Calculated properties

AlN in non-crystalline form, reaction Al-N + HF → Al-F + H-N of one molecule with one Al-N bond, mean from a sample of 3 typical bonds
functional: r2SCAN+rVV10
remark: this method missed its lab check on reaction energies; a learned potential made the glass; the search is unsure in glasses with a metal; many such bonds gave no path; at some sites the attacked bond doesn't fully break
energy of the product minus that of the free molecule plus the empty glass: -0.12 eV

reaction N2H4* → 2 NH2* on Ir(111) precovered with 1.2 (MeCp) per nm², in-plane cell area 1.61 nm²
functional: r2SCAN+rVV10//rev-vdW-DF2
remark: not checked against measurements
reaction energy for separately adsorbed reactants and products: -1.21 eV

decomposition of chemisorbed or physisorbed Ti(NH)F3 to surface-bound TiNF3 and H on N/Ti-terminated TiN(100)
functional: rev-vdW-DF2
remark: this method puts whole depositions too far uphill
reaction energy for separately adsorbed reactants and products: 0.94 eV

CH3CHO* → CH3CO* + H* on Mo(110)
functional: r2SCAN+rVV10//rev-vdW-DF2
remark: not checked against measurements
reaction energy for separately adsorbed reactants and products: -0.60 eV

surface step CCH2CH2CCCHCHC* + O* → CCHCH2CCCHCHC* + OH* on the (0001) face of ruthenium
functional: r2SCAN+rVV10//rev-vdW-DF2
remark: not checked against measurements
reaction energy for separately adsorbed reactants and products: 0.60 eV

elementary step CH2NH2* + * → CHNH2* + H* on Mo3Si(110) with Si termination
functional: optB88-vdW//rev-vdW-DF2
remark: not checked against measurements
reaction energy for separately adsorbed reactants and products: 0.55 eV

step in which adsorbed MoO2Br2 and adsorbed SiI3 react to give adsorbed MoO2Br and adsorbed SiBrI3 on Si-terminated tetragonal MoSi2(112)
functional: optB88-vdW//rev-vdW-DF2
remark: this method puts whole depositions too far uphill; the surface itself rearranges
reaction energy for separately adsorbed reactants and products: 0.58 eV

elementary step cyclo[CH(SiI)CHCHCHCH]* → cyclo[CH(Si)CHCHCHCH]* + I* over Si-terminated RhSi(011) (MnP structure, lattice parameters b < a < c)
functional: RPBE//rev-vdW-DF2
remark: not checked against measurements
reaction energy for separately adsorbed reactants and products: 0.19 eV

a-Si3N4 with 4.3 NH2/nm² and 4.3 NH/nm², reaction N-H* + SiMe3Cl → N-SiMe3* + HCl (SiMe3Cl = chlorotrimethylsilane), A = 1.16 nm² per cell
functional: r2SCAN+rVV10
remark: not checked against measurements; its edge-sharing tetrahedra may be unusually reactive; one patch of a glass that a learned potential made; the slab has a lower form
overall energy change of reaction from isolated reactants to isolated products: 0.16 eV

elementary step SiH2Cl2* → SiHCl2* + H* on the Si-terminated (111) surface of CoSi2 at a preadsorbed Si coverage of 16.1 nm⁻², in-plane cell area 1.12 nm²
functional: r2SCAN+rVV10//rev-vdW-DF2
remark: not checked against measurements
reaction energy for separately adsorbed reactants and products: -1.03 eV

reaction (Cp)* → cyclo[CCHCHCHCH]* + H* on Al-terminated γ-TiAl(110)
functional: optB88-vdW//rev-vdW-DF2
remark: not checked against measurements
reaction energy for separately adsorbed reactants and products: 0.01 eV

non-crystalline Al2O3 with 7.2 surface OH groups per square nanometer, reaction O-H* + APTES → O-Si(OEt)2(C3H8N)* + EtOH (APTES = (3-aminopropyl)triethoxysilane), A = 1.11 nm² per cell
functional: ωB97M-V//r2SCAN+rVV10
remark: not checked against measurements; one patch of a glass that a learned potential made; the slab has a lower form
E(adsorbed products) − E(separated reactants): -2.83 eV
overall energy change of reaction from isolated reactants to isolated products: -1.83 eV
reaction energy from the separated reactants to the separated products, with the surface annealed: -2.10 eV
gaseous product desorption energy: 1.00 eV

elementary step W(C2H4)* + * → W* + C2H4* on W(110)
functional: optB88-vdW//rev-vdW-DF2
remark: this method puts whole depositions too far uphill
reaction energy for separately adsorbed reactants and products: -0.11 eV

α-cristobalite SiO2(101) with 4.9 single silanols per nm², etch step (*O)3SnF + HF(g) → (*O)2SnF2···*OH (HF adding across the Sn-O back bond; Sn in place of the reacting Si atom), 1.63 nm² cell
functional: HSE06-D3(BJ)//r2SCAN+rVV10 with a CCSD(T) cluster correction
remark: not checked against measurements
ΔE_rxn from isolated reactants to product: -0.68 eV

the reaction SiH2F2* → SiH2F* + F* on Co/Si-terminated CoSi(100)
functional: RPBE//rev-vdW-DF2
remark: not checked against measurements
reaction energy for separately adsorbed reactants and products: 0.23 eV

otherwise hydrogen-covered silicon (001)-(2×1) surface, reaction CH3* + H* → CH4(g) (recombinative desorption) at the two atoms of one dimer (Ge-CH3 and Ge-H), A = 2.36 nm² per surface cell
functional: ωB97M-V//r2SCAN+rVV10 with a CCSD(T) cluster correction
remark: not checked against measurements
reaction energy to the separated products: 1.26 eV
reaction energy ΔE before by-product desorption, products adsorbed: 1.07 eV
ΔE_des of the gaseous product: 0.19 eV

reaction Cu(Me-amd)* → Cu* + Me-amd* on Cu(111), Me-amd: N,N'-dimethylacetamidinate
functional: RPBE//rev-vdW-DF2
remark: this method puts whole depositions too far uphill
reaction energy for separately adsorbed reactants and products: -0.04 eV

the reaction RhO(Cp)* → RhO* + (Cp)* on Rh(211)
functional: RPBE//rev-vdW-DF2
remark: this method puts whole depositions too far uphill; a bond is so stretched that an adsorbate may be little more than its pieces
reaction energy for separately adsorbed reactants and products: -0.15 eV

reaction C2H4* → 2 CH2* on Si/Ti-terminated C54-TiSi2(131) (axes a < b < c)
functional: r2SCAN+rVV10//rev-vdW-DF2
remark: not checked against measurements
reaction energy for separately adsorbed reactants and products: -0.32 eV

the reaction Al(CH2CHCH2)Cl2* → AlCl2* + CH2CHCH2* on Al/Rh-terminated RhAl(110)
functional: rev-vdW-DF2
remark: this method puts whole depositions too far uphill
reaction energy for separately adsorbed reactants and products: -0.35 eV

RuAl(110) at a terrace Br density of 4.0 per nm², etch step *AlBr2 + *Br → AlBr3(g) (the Al is an adatom, and takes Br from the terrace), surface area of 1.00 nm² per cell
functional: RPBE//r2SCAN+rVV10
remark: not checked against measurements; its electronic state is in doubt; r2SCAN+rVV10's magnetism here may be an artefact
reaction energy to the separated products: 1.04 eV
E_rxn to the adsorbed product state: 0.23 eV
energy change on desorption of the gaseous product: 0.80 eV
ΔE_rxn with the product adsorbed in its lowest-energy form found: -0.04 eV
product desorption energy, starting from its lowest-energy adsorption mode found: 1.08 eV

elementary step SiClF* + * → SiF* + Cl* on TaSi2(10-12) with Si termination
functional: optB88-vdW//rev-vdW-DF2
remark: not checked against measurements
reaction energy for separately adsorbed reactants and products: -0.49 eV

amorphous H12Si108 (a-Si:H, 10 at.% H), reaction Si-Si + H2O → Si-OH + H-Si of one molecule with one Si-Si bond, at one representative 2.37 Å bond, attacked Si coordinated to 4 Si, leaving Si coordinated to 4 Si at 90°, 96° and 116° to that bond
functional: rev-vdW-DF2 on r2SCAN+rVV10 geometries
remark: the same calculation in r2SCAN+rVV10 missed its lab check on reaction energies; a learned potential made the glass; some cells of the glass have a lower form
energy of the product minus that of the free molecule plus the empty glass: 0.14 eV

reaction SiH2I2* → SiH2I* + I* on Si-terminated PtSi(011) (axes b < a < c) precovered with 3.8 CH2CHCH2 per nm², in-plane cell area 1.58 nm²
functional: rev-vdW-DF2
remark: not checked against measurements
reaction energy for separately adsorbed reactants and products: -0.79 eV